First-principles data

Task: estimate the ωB97M-V//ωB97X-D3(BJ) result for the homogeneous gas-phase protolytic reaction between PtF6 and CH3CH2OH producing Pt(CH3CH2O)F5 and HF (remark: this method missed its lab check on activation energies; strong spin-orbit coupling is left out).
Answer: transition-state enthalpy at 298 K (relative to the separated reactants, triplet path, step 1 of 2) -76.3 kJ/mol

Task: estimate the PW6B95-D3(BJ)//ωB97X-D3(BJ) result for the gas-phase ligand exchange Ta((CH3)3CN)(N(CH3)2)3 + SiH2Cl2 → Ta((CH3)3CN)(N(CH3)2)2Cl + SiH2ClN(CH3)2 (remark: not checked against measurements).
Answer: transition-state enthalpy at 298 K (relative to the separated reactants, singlet path, step 2 of 2) -12.5 kJ/mol

Task: estimate the r²SCAN-D4//ωB97X-D3(BJ) result for the gas-phase oxidative addition Ir(C2H4)Cp + CH4 → IrH(C2H4)(CH3)Cp (remark: the same calculation in ωB97M-V missed its lab check on activation energies).
Answer: transition-state enthalpy at 298 K (relative to the separated reactants, singlet path, step 2 of 2) -33.7 kJ/mol

Task: estimate the ωB97M-V//ωB97X-D3(BJ) result for the insertion reaction B(CH3)3 + GeH2 → CH3B(CH3)GeH2CH3 in the gas phase (remark: this method missed its lab check on activation energies).
Answer: transition-state enthalpy at 298 K (relative to the separated reactants, singlet path, step 2 of 2) -46.8 kJ/mol